First-principles data

According to PBEsol+DMFT, the point defect Mn$_{\mathrm{Ni}}$ in tetragonal Fe$_2$NiZnN in P4/mmm, tetragonal (25% Mn substitution) has a maximum long-time d-shell magnetic moment in the paramagnetic phase of 2.940 μB and a maximum instantaneous local moment of a d shell of 3.247 μB.
At the PBEsol+DMFT level, the point defect Mo$_{\mathrm{Mn}}$ in tetragonal Y$_2$MnPt$_3$Si$_4$ in P$\bar{4}$m2, tetragonal (substitution level 1/4) shows a maximum long-time d-shell magnetic moment in the paramagnetic phase of 3.017 μB and a maximum instantaneous local moment of a d shell of 3.288 μB.
At the PBEsol+DMFT level, tetragonal RhSn$_2$ in I4/mcm, tetragonal shows a maximum long-time d-shell magnetic moment in the paramagnetic phase of 0.049 μB, a maximum instantaneous local moment of a d shell of 1.153 μB and a quasiparticle mass enhancement of 1.059.
According to PBEsol+DMFT, the point defect Cu$_{\mathrm{i}}^{×}$ in cubic InCr$_4$CoSe$_8$ in F$\bar{4}$3m, cubic (28 atoms per supercell) has a maximum long-time d-shell magnetic moment in the paramagnetic phase of 3.354 μB and a maximum instantaneous local moment of a d shell of 3.572 μB.
At the PBEsol+DMFT level, the (110) surface plane of tetragonal IrNiO$_4$ in I4$_1$md, tetragonal (8.8 Å thick layer) shows a maximum long-time d-shell magnetic moment in the paramagnetic phase of 0.653 μB, a maximum instantaneous local moment of a d shell of 1.405 μB and a quasiparticle mass enhancement of 1.435.
At the PBEsol+DMFT level, Cr substituting for In in CdIn2O4 in I41/amd (1 in 8) shows a maximum long-time d-shell magnetic moment in the paramagnetic phase of 2.952 μB and a maximum instantaneous local moment of a d shell of 3.081 μB.
At the PBEsol+DMFT level, tetragonal CaNi$_2$SiAs in I4mm, tetragonal shows a maximum long-time d-shell magnetic moment in the paramagnetic phase of 0.071 μB, a maximum instantaneous local moment of a d shell of 0.965 μB and a quasiparticle mass enhancement of 1.233.
According to PBEsol+DMFT, HfTa2Nb3N6 in P-6m2 has a maximum long-time d-shell magnetic moment in the paramagnetic phase of 0.057 μB and a maximum instantaneous local moment of a d shell of 1.569 μB.
According to PBEsol+DMFT, Sb substituting for Nb in C15 NbCo2 in Fd-3m (1 in 8) has a maximum long-time d-shell magnetic moment in the paramagnetic phase of 0.274 μB and a maximum instantaneous local moment of a d shell of 1.752 μB.
At the PBEsol+DMFT level, the (001) surface of NiTa2O6 in P42/mnm (13.5 Å film) shows a maximum long-time d-shell magnetic moment in the paramagnetic phase of 1.935 μB and a maximum instantaneous local moment of a d shell of 1.959 μB.
According to PBEsol+DMFT, cubic Ti$_2$FeIr in Fm$\bar{3}$m, cubic has a maximum long-time d-shell magnetic moment in the paramagnetic phase of 0.904 μB and a maximum instantaneous local moment of a d shell of 1.877 μB.
At the PBEsol+DMFT level, the point defect In$_{\mathrm{Sn}}$ in trigonal VSnS$_2$Se$_2$ in P$\bar{3}$m1, trigonal (substitution level 1/4) shows a maximum long-time d-shell magnetic moment in the paramagnetic phase of 0.839 μB and a maximum instantaneous local moment of a d shell of 1.952 μB.
At the PBEsol+DMFT level, VSn2TaTe2Se6 in Pm shows a maximum long-time d-shell magnetic moment in the paramagnetic phase of 1.558 μB, a maximum instantaneous local moment of a d shell of 2.268 μB and a quasiparticle mass enhancement of 1.870.
At the PBEsol+DMFT level, the (110) surface plane of orthorhombic Ca$_3$FeN$_3$ in Cmcm, orthorhombic (12.8 Å thick layer) shows a maximum long-time d-shell magnetic moment in the paramagnetic phase of 3.227 μB and a maximum instantaneous local moment of a d shell of 3.378 μB.
At the PBEsol+DMFT level, the point defect v$_{\mathrm{Sc}}^{×}$ (next to 8 Pd and 6 Sc) in tetragonal Sc$_4$Pd$_3$Zn in P4/mmm, tetragonal (32 atoms per supercell) shows a maximum long-time d-shell magnetic moment in the paramagnetic phase of 0.017 μB and a maximum instantaneous local moment of a d shell of 0.734 μB.
At the PBEsol+DMFT level, monoclinic Ba$_2$LaTi$_3$O$_9$ in P2/m, monoclinic shows a maximum long-time d-shell magnetic moment in the paramagnetic phase of 0.174 μB and a maximum instantaneous local moment of a d shell of 1.241 μB.